Calculated properties

Task: estimate the PBEsol on rescaled r2SCAN geometries result for the F interstitial in titanium carbide (TiC) (Fm-3m) (ground-state site, kick-out geometry with F on the C site, F neighbors: 6 Ti and 1 C, matrix C shifted off-lattice, F source: HF, by-product: H2) (remark: not checked against measurements).
Answer: solution energy without ZPE correction 1.99 eV and ZPE-corrected solution energy (ZPE from r2SCAN) 1.94 eV

Q: What does r2SCAN give for an extra Na atom in amorphous Ru50Ti50 (relaxed from the largest voids, mean over sites) (remark: not checked against measurements; a learned potential made the glass)?
A: The solution energy relative to bulk Na is 2.68 eV and the solution energy at the saddle point of the lowest-barrier hop, relative to bulk Na is 3.45 eV.

Task: estimate the PBEsol on r2SCAN geometries result for an extra Mg atom in amorphous Ir45Ta55 (relaxed from the largest voids, mean over sites) (remark: not checked against measurements; a learned potential made the glass).
Answer: solution energy relative to bulk Mg 0.88 eV and solution energy at the saddle point of the lowest-barrier hop, relative to bulk Mg 2.44 eV

Q: What does PBEsol on r2SCAN geometries give for the Sn interstitial in zirconium disilicide (ZrSi2) (Cmcm) (remark: not checked against measurements; it pushes an atom of Si off its site)?
A: The solution energy of Sn relative to bulk Sn is 3.81 eV.

Task: estimate the r2SCAN result for a K-on-Si substitution in pentatitanium trisilicide (Ti5Si3) (P6_3/mcm) (remark: not checked against measurements).
Answer: solution energy of K relative to bulk K and bulk Si 8.19 eV

Q: What does PBEsol on r2SCAN geometries give for the Ta interstitial in zirconium carbide (ZrC) (Fm-3m) (remark: not checked against measurements)?
A: The solution energy of Ta relative to bulk Ta is 8.65 eV.

Task: estimate the r2SCAN result for C trapped at a vacancy of O in IrO2 (P42/mnm) (C next to 3 Ir and 1 O, including the vacancy's formation, C taken from diamond, removed O referred to the pure element) (remark: not checked against measurements).
Answer: solution energy without ZPE correction 2.95 eV

Q: What does DD-PBE0 on r2SCAN geometries give for an extra Ni atom in amorphous GeS2 (charge 0, mean over cells' lowest sites) (remark: not checked against measurements; a learned potential made the glass; the guest binds to a flaw of the glass in some cells; the glass settled further in some cells)?
A: The insertion energy relative to an isolated Ni atom is -4.02 eV.

Task: estimate the r2SCAN result for the O interstitial in hafnium diboride (HfB2) (P6/mmm) (ground-state configuration, O adjacent to 1 B, O2 gas as the O reservoir) (remark: not checked against measurements).
Answer: solution energy without ZPE correction 1.86 eV and ZPE-corrected solution energy 1.94 eV

Q: What does DD-PBE0 on r2SCAN geometries give for interstitial Ru in amorphous CaMgSi2O6 (net charge +3, Fermi energy at midgap, cell average over ground-state sites) (remark: not checked against measurements; a learned potential made the glass)?
A: The insertion energy relative to an isolated Ru atom is -2.77 eV.

Q: What does RPBE on r2SCAN geometries give for an Os-on-vanadium substitution in divanadium nitride (V2N) (P-31m) (chemical-potential range limited by precipitation of the pure elements or by vacancies forming spontaneously, without other compounds as competing phases) (remark: not checked against measurements)?
A: The solution energy of Os under V-rich conditions, relative to bulk Os is 2.38 eV and the solution energy of Os under N-rich conditions, relative to bulk Os is 1.11 eV.

Task: estimate the r2SCAN result for an extra Ir atom in organosilicate glass (SiCOH) with one methyl group to each Si (net charge +1, Fermi energy at midgap, cell average over ground-state sites) (remark: not checked against measurements; the glass is a bond-switching model).
Answer: solution energy relative to bulk Ir 4.57 eV and insertion energy relative to an isolated Ir atom -2.53 eV

Task: estimate the PBE0-D3(BJ) on r2SCAN+rVV10 geometries result for one H2O molecule in amorphous La2Si2O7 network (at the minimum-energy site of one simulation cell, centre 2.14 Å from the closest atom of the guest-free glass, closest contact H···O = 1.52 Å) (remark: not checked against measurements; a learned potential made the glass; bonds of the glass change; for the intact gas, which may also react with the glass; a lower site may be missing).
Answer: E(host + dissolved gas) − E(host) − E(free gas) -0.94 eV

Q: What does PBEsol on r2SCAN geometries give for the Re interstitial in Al1 N1 Ti2 (P6_3/mmc) (remark: not checked against measurements)?
A: The solution energy of Re relative to bulk Re is 2.92 eV.

Q: What does PBEsol on r2SCAN geometries give for interstitial Ir in amorphous Zn2SiO4 (net charge -1, Fermi energy at midgap, cell average over ground-state sites) (remark: not checked against measurements; a learned potential made the glass)?
A: The solution energy relative to bulk Ir is 4.24 eV and the insertion energy relative to an isolated Ir atom is -4.14 eV.

Task: estimate the r2SCAN result for Br trapped at a vacancy of N in WN (Pm-3m) (Br next to 4 W and 8 N, including the vacancy's formation, Br taken from HBr with release of H2, removed N referred to the pure element) (remark: not checked against measurements; the small cell strains the trapped impurity, raising its energy).
Answer: solution energy without ZPE correction 5.94 eV and ZPE-corrected solution energy 5.96 eV